Simulation summary

HfO2 (Pbcn) by HSE06 => median of the energy distribution of optical transitions 10.92 eV
Ag4SiGeS6 (Cm, no. 8) by SCAN => median of the energy distribution of optical transitions 5.494 eV